r2SCAN+rVV10 run on Rb2HfBr4F2 (C2/m) finished: E_form = -2.5 eV atom⁻¹
r²SCAN run on MgPdZn (Imma) finished: Pd 4d orbital occupancy per atom = 9.6, centre of gravity of the occupied Pd 4d states with respect to the Fermi energy = -3.31 eV, Zn 3d orbital occupancy per atom = 10, centre of gravity of the occupied Zn 3d states with respect to the Fermi energy = -7.53 eV
r2SCAN+rVV10 run on Ca6PtP2 (P-62m, #189) finished: density = 3.63 g/cc
r²SCAN run on SrLaGe4 (I-4m2, #119) finished: dNN(Ge–Ge) = 2.39 Å, nearest-neighbour bond length d(La–Ge) = 3.25 Å, nearest-neighbour bond length d(Sr–Ge) = 3.27 Å
r²SCAN run on Hf2TiAl (P4/mmm, #123) finished: Re(ε) at 633 nm = -5.2, Im(ε) at 633 nm = 28
r²SCAN run on ScZnGa (P-6m2) finished: volume-specific absorption cross-section σ_abs/V of a small sphere in H₂O (400–700 nm) = 16 μm²/μm³, volume-specific absorption cross-section σ_abs/V of a small sphere in H₂O (700–1350 nm) = 6.4 μm²/μm³
r²SCAN run on Ni15Al4Sb (P4/mmm, #123) finished: shear modulus = 100 GPa, Young's modulus of elasticity = 257 GPa, Poisson's ratio (μ) = 0.28, density = 8.17 g/cc, bulk modulus B = 199 GPa, universal anisotropic index = 0.80
r²SCAN run on K2Na3Pb (R-3m) finished: λ at the reflectance dip = 460 nm, reflectivity at the dip wavelength = 56 %